Simulation summary

Within MACE-MPA-0 (machine-learned potential), MnFeCo3Pd3 [P4mm] is found to have a B_0 of 158 GPa.
Within LAK, CuFe3NiPt [Pm, No. 6] is found to have a net magnetization of 1.63 μB per atom.